compound  symmetry  system  functional  remark  result
Al2AsBi(110)  I-42d, tetragonal  film 6.4 angstroms in thickness  HSE06  -  mean distance to the nearest neighbour 2.515 Å; distance between the film's outermost nuclei 5.034 Å; shortest distance between two atoms 2.421 Å
YFe2Ge2(100)  I4/mmm, tetragonal  film 7.9 angstroms in thickness  PBEsol  -  mean distance to the nearest neighbour 2.430 Å; distance between the film's outermost nuclei 6.561 Å; shortest distance between two atoms 2.310 Å
NiAs-type AlP  P63/mmc  (10-10) surface, 12.4 Å film  r2SCAN  -  mean distance to the nearest neighbour 2.479 Å; distance between the film's outermost nuclei 11.53 Å; shortest distance between two atoms 2.442 Å
BaCaF2(10-10)  R-3m, rhombohedral  film 6.3 angstroms in thickness  r2SCAN  -  mean distance to the nearest neighbour 2.270 Å; distance between the film's outermost nuclei 5.487 Å; shortest distance between two atoms 2.074 Å
MgPd2Cu  -  film with its surfaces parallel to the (110) planes, approx. thickness 11 Å, Mn instead of the outermost Cu  PBEsol  -  mean distance to the nearest neighbour 2.602 Å; height between the outermost atoms 9.141 Å; distance from a replaced site to the nearest atom of the rest of the film 2.620 Å
PbSnSe2(11-20)  R-3m, rhombohedral  film 6.4 angstroms in thickness  r2SCAN  -  mean distance to the nearest neighbour 2.781 Å; distance between the film's outermost nuclei 4.318 Å; shortest distance between two atoms 2.692 Å
Ba2SrReO6  C2/m  (010) surface, 11.9 Å film  r2SCAN  -  mean distance to the nearest neighbour 2.113 Å; distance between the film's outermost nuclei 11.18 Å; shortest distance between two atoms 1.793 Å
HfPt2Au(110)  P4/mmm, tetragonal  film 7.3 angstroms in thickness  r2SCAN  -  mean distance to the nearest neighbour 2.757 Å; distance between the film's outermost nuclei 5.239 Å; shortest distance between two atoms 2.729 Å
DyNi2Si2(100)  I4/mmm, tetragonal  film 3.9 angstroms in thickness  PBEsol  -  mean distance to the nearest neighbour 2.338 Å; distance between the film's outermost nuclei 2.363 Å; shortest distance between two atoms 2.247 Å
MgLaCuGa2  I-4m2  (100) surface, 6.4 Å film  r2SCAN  -  mean distance to the nearest neighbour 2.652 Å; distance between the film's outermost nuclei 4.575 Å; shortest distance between two atoms 2.470 Å
AgCuAl3  I4mm  (110) surface, 5.9 Å film  r2SCAN  -  mean distance to the nearest neighbour 2.646 Å; distance between the film's outermost nuclei 4.090 Å; shortest distance between two atoms 2.504 Å
HgGeSe(100)  Pmn2_1, orthorhombic  film 7.8 angstroms in thickness  PBEsol  -  mean distance to the nearest neighbour 2.594 Å; distance between the film's outermost nuclei 6.128 Å; shortest distance between two atoms 2.448 Å
W2S3Te  C2/m, monoclinic  two-dimensional crystal, 4L  r²SCAN+D3(BJ)  -  mean distance to the nearest neighbour 2.453 Å; height between the outermost atoms 23.01 Å; mean spacing of the layers 6.423 Å
Ga2MnWO8  Cmmm  (100) surface, 9.5 Å film  r2SCAN  -  mean distance to the nearest neighbour 1.872 Å; distance between the film's outermost nuclei 8.995 Å; shortest distance between two atoms 1.793 Å
Ca3MgAg2  P4/mmm  (110) surface, 10.3 Å film  r2SCAN  -  mean distance to the nearest neighbour 3.090 Å; distance between the film's outermost nuclei 7.982 Å; shortest distance between two atoms 2.985 Å
Rh5CoAl4  -  film with its surfaces parallel to the (110) planes, approx. thickness 8 Å, Ga instead of the outermost Al  PBEsol  -  mean distance to the nearest neighbour 2.508 Å; height between the outermost atoms 6.634 Å; distance from a replaced site to the nearest atom of the rest of the film 2.558 Å
TaTi4C5(001)  I4/m, tetragonal  film 4.3 angstroms in thickness  r2SCAN  -  mean distance to the nearest neighbour 2.109 Å; distance between the film's outermost nuclei 2.213 Å; shortest distance between two atoms 2.064 Å
Ti4VFe5(101)  P4/mmm, tetragonal  film 11.4 angstroms in thickness  r2SCAN  doubtful  mean distance to the nearest neighbour 2.522 Å; distance between the film's outermost nuclei 10.99 Å; shortest distance between two atoms 2.459 Å
Sb4STe5  Cm, monoclinic  two-dimensional crystal, 3L  HSE06+D3  -  mean distance to the nearest neighbour 2.860 Å; height between the outermost atoms 28.03 Å; mean spacing of the layers 10.27 Å
FeCo5Ni2(100)  I4/mmm, tetragonal  film 6.9 angstroms in thickness  r2SCAN  -  mean distance to the nearest neighbour 2.428 Å; distance between the film's outermost nuclei 5.293 Å; shortest distance between two atoms 2.402 Å
Hf2VC3(001)  I4/mmm, tetragonal  film 13.3 angstroms in thickness  r2SCAN  -  mean distance to the nearest neighbour 2.123 Å; distance between the film's outermost nuclei 10.96 Å; shortest distance between two atoms 2.069 Å
Y2NBi  P4/nmm  (100) surface, 6.8 Å film  r2SCAN  -  mean distance to the nearest neighbour 2.477 Å; distance between the film's outermost nuclei 4.781 Å; shortest distance between two atoms 2.126 Å
W2Mo3S10  Cm, monoclinic  two-dimensional crystal, number of layers: 1  r²SCAN+D3(BJ)  -  mean distance to the nearest neighbour 2.402 Å; height between the outermost atoms 3.120 Å; lattice constant a 3.172 Å; lattice constant b 27.47 Å
InAt3  C2/m, monoclinic  two-dimensional crystal, number of layers: 1  HSE06+D3  -  mean distance to the nearest neighbour 3.018 Å; height between the outermost atoms 3.519 Å; lattice constant a 7.519 Å